Calculated properties

Compound  Space group  Method  Remark  E$_{form}$ [eV per atom]
Hf4CN3  Cmmm  HSE06 hybrid DFT  doubtful: it includes the strain energy of another functional's geometry  -1.75
lutetium tantalate  Cmcm  GGA-PBEsol  -  -3.10